DFT results

PBEsol gives Ag2CdSiS3Se [Cm, No. 8] a minimum optical phonon frequency ω_min at the Γ point (imaginary modes negative) of 33.95 cm⁻¹.
SevenNet-l3i5 (machine-learned potential) predicts that Au6Ag5Sn [C2/m, No. 12] has a minimum optical phonon frequency ω_min at the Γ point (imaginary modes negative) of 34.45 cm⁻¹.
MACE-MPA-0 (machine-learned potential) predicts that WRu2 [I41/amd, No. 141] has a minimum optical phonon frequency ω_min at the Γ point (imaginary modes negative) of 61.93 cm⁻¹.
PBEsol predicts that RhNi2Te6 [P-31m, No. 162] has a minimum optical phonon frequency ω_min at the Γ point (imaginary modes negative) of 81.39 cm⁻¹.
MACE-MPA-0 (machine-learned potential) gives BaZnAlSi2 [I-4m2, No. 119] (remark: doubtful: it relaxed to a cell whose proportions differ from the given one's by over 8%) a minimum optical phonon frequency ω_min at the Γ point (imaginary modes negative) of 84.75 cm⁻¹.
PBEsol predicts that ThRh2B2C [I4/mmm, No. 139] has a minimum optical phonon frequency ω_min at the Γ point (imaginary modes negative) of 97.30 cm⁻¹.
PBEsol gives TiIr8 [I4/mmm] a minimum optical phonon frequency ω_min at the Γ point (imaginary modes negative) of 104.0 cm⁻¹.
MACE-MPA-0 (machine-learned potential) gives LaY2In [I-4m2] a minimum optical phonon frequency ω_min at the Γ point (imaginary modes negative) of 60.25 cm⁻¹.